Computed values

[G0W0@ωB97X-D3(BJ)//ωB97X-D3(BJ)] gaseous AlMe3(NCMe), name: (acetonitrile)trimethylaluminium (remark: not checked against measurements): binding energy of occupied level 8 (counted from the highest, with levels of like energy grouped) = 18.8 eV, binding energy of occupied level 9 (counted from the highest, with levels of like energy grouped) = 20.8 eV, binding energy of occupied level 10 (counted from the highest, with levels of like energy grouped) = 26.2 eV, binding energy of occupied level 11 (counted from the highest, with levels of like energy grouped) = 30.4 eV
[G0W0@ωB97X-D3(BJ)//ωB97X-D3(BJ)] gaseous MgCp(SMe), name: (cyclopentadienyl)(methanethiolato)magnesium (remark: not checked against measurements): binding energy of occupied level 8 (counted from the highest, with levels of like energy grouped) = 14.5 eV, binding energy of occupied level 9 (counted from the highest, with levels of like energy grouped) = 17.8 eV, binding energy of occupied level 10 (counted from the highest, with levels of like energy grouped) = 18.2 eV, binding energy of occupied level 11 (counted from the highest, with levels of like energy grouped) = 19.2 eV, binding energy of occupied level 12 (counted from the highest, with levels of like energy grouped) = 22.7 eV, binding energy of occupied level 13 (counted from the highest, with levels of like energy grouped) = 23.4 eV